Calculated properties

orthorhombic Y12Cu5Sn (Immm) by DFT-r2SCAN => unscreened plasma frequency 1.48 eV, v_F,rms 1.76 ×10⁵ m/s, ρλ 43.9 ×10⁻¹⁶ Ω m², ω_p,min 1.32 eV, max. plasma freq. 1.68 eV, figure of merit ρλ along the optimal transport axis 35.5 ×10⁻¹⁶ Ω m²
tetragonal Eu2ClF3 (P-4m2) by DFT-r2SCAN => electron effective mass in the ab plane 0.49 m0, effective mass of electrons along the crystallographic c axis 0.53 m0
PaRuPH (P4/nmm) by DFT-r2SCAN => unscreened Drude plasma energy 3.32 eV, minimum unscreened ħω_p over polarizations 2.80 eV, lowest bulk plasmon energy 18.20 eV, solar absorptivity of the opaque material 50 %, visible transmittance T_vis at a film thickness of 10 nm 24 %, width of the hyperbolic region 0.00 eV
rhombohedral AcMgGeCl (R-3m) by DFT-HSE06 => computed band gap E_g 1.44 eV
tetragonal Ca2Rh5GaB2 (P4/mbm) by DFT-r2SCAN => volume 13.8 Å3/atom
cubic TiMo2Al (F-43m) by DFT-r2SCAN => Mo–Mo nearest-neighbor distance 2.72 angstrom, shortest Ti–Al bond length 2.72 angstrom, shortest Ti–Mo bond length 2.72 angstrom
monoclinic Rb3AgPu2S6 (C2/m) by r2SCAN+rVV10 => ΔH_f -1.51 eV per atom
monoclinic KVBr2F4 (C2/m) by r2SCAN+rVV10 shifted to the HSE06 gap => zero-frequency electronic refractive index 2.24, high-frequency dielectric constant ε_∞ 5.01, refractive index n (λ = 589 nm) 1.81, long-wavelength refractive-index anisotropy 0.816, birefringence Δn at 589 nm 0.349, direct-transition absorption onset at α = 1 × 10⁴ cm⁻¹ 1.72 eV